{"compound": "trigonal InGe₂Te₃", "space_group": "P3̄m1", "method": "PBEsol", "resistivity times mean free path, ρλ (in the basal plane) [10⁻¹⁶ Ω m²]": 21.69, "resistivity times mean free path, ρλ (along c) [10⁻¹⁶ Ω m²]": 17.88, "Poisson's ratio (Hill average)": 0.287, "longitudinal speed of sound in a polycrystal [km/s]": 3.659, "transverse speed of sound in a polycrystal [km/s]": 2.000, "elastic Debye temperature [K]": 222.0}
{"compound": "hexagonal SnPdLa", "space_group": "P6̄m2", "method": "r2SCAN", "resistivity times mean free path, ρλ (in the basal plane) [10⁻¹⁶ Ω m²]": 33.23, "resistivity times mean free path, ρλ (along c) [10⁻¹⁶ Ω m²]": 12.53}
{"compound": "cubic Ta", "space_group": "Im3̄m", "system": "+1% [001] uniaxial strain", "method": "PBEsol", "resistivity times mean free path, ρλ (in the basal plane) [10⁻¹⁶ Ω m²]": 4.101, "resistivity times mean free path, ρλ (along c) [10⁻¹⁶ Ω m²]": 4.233, "energy relative to the unstrained cell [meV/atom]": 0.912, "uniaxial stress, positive in tension [GPa]": 1.511}
{"compound": "tetragonal AlRhWNb", "space_group": "P4mm", "method": "r2SCAN", "resistivity times mean free path, ρλ (in the basal plane) [10⁻¹⁶ Ω m²]": 9.350, "resistivity times mean free path, ρλ (along c) [10⁻¹⁶ Ω m²]": 18.27}
{"compound": "tetragonal IrPdSrGe₂", "space_group": "I4̄m2", "method": "PBEsol", "resistivity times mean free path, ρλ (in the basal plane) [10⁻¹⁶ Ω m²]": 13.36, "resistivity times mean free path, ρλ (along c) [10⁻¹⁶ Ω m²]": 16.23, "Poisson's ratio (Hill average)": 0.322, "longitudinal speed of sound in a polycrystal [km/s]": 3.836, "transverse speed of sound in a polycrystal [km/s]": 1.967, "elastic Debye temperature [K]": 246.1}
{"compound": "NbWAl", "space_group": "I4mm", "method": "SOGGA", "resistivity times mean free path, ρλ (in the basal plane) [10⁻¹⁶ Ω m²]": 19.66, "resistivity times mean free path, ρλ (along c) [10⁻¹⁶ Ω m²]": 13.43}
{"compound": "rhombohedral TaVC₂", "space_group": "R3̄m", "method": "PBEsol", "resistivity times mean free path, ρλ (in the basal plane) [10⁻¹⁶ Ω m²]": 8.460, "resistivity times mean free path, ρλ (along c) [10⁻¹⁶ Ω m²]": 11.19}
{"compound": "trigonal YSr₂S₃", "space_group": "P3̄m1", "method": "PBEsol", "resistivity times mean free path, ρλ (in the basal plane) [10⁻¹⁶ Ω m²]": 21.85, "resistivity times mean free path, ρλ (along c) [10⁻¹⁶ Ω m²]": 114.1, "Poisson's ratio (Hill average)": 0.236, "longitudinal speed of sound in a polycrystal [km/s]": 5.495, "transverse speed of sound in a polycrystal [km/s]": 3.229, "elastic Debye temperature [K]": 369.5}
{"compound": "SrNiCuGa", "space_group": "R3m", "method": "r2SCAN", "resistivity times mean free path, ρλ (in the basal plane) [10⁻¹⁶ Ω m²]": 8.513, "resistivity times mean free path, ρλ (along c) [10⁻¹⁶ Ω m²]": 36.01}
{"compound": "trigonal Sn₂La", "space_group": "P3̄m1", "method": "r2SCAN", "resistivity times mean free path, ρλ (in the basal plane) [10⁻¹⁶ Ω m²]": 12.16, "resistivity times mean free path, ρλ (along c) [10⁻¹⁶ Ω m²]": 21.55}
{"compound": "tetragonal AlCuPt₂", "space_group": "P4/mmm", "method": "r2SCAN", "resistivity times mean free path, ρλ (in the basal plane) [10⁻¹⁶ Ω m²]": 24.47, "resistivity times mean free path, ρλ (along c) [10⁻¹⁶ Ω m²]": 15.81}
{"compound": "trigonal Sc₂N", "space_group": "P3̄m1", "method": "r2SCAN", "resistivity times mean free path, ρλ (in the basal plane) [10⁻¹⁶ Ω m²]": 12.56, "resistivity times mean free path, ρλ (along c) [10⁻¹⁶ Ω m²]": 16.45}